Computed values

Within LAK, NaBiZr2O6 (space group C2/m) (remark: doubtful: it includes the strain energy of another functional's geometry) is found to have a formation enthalpy of -2.76 eV atom⁻¹.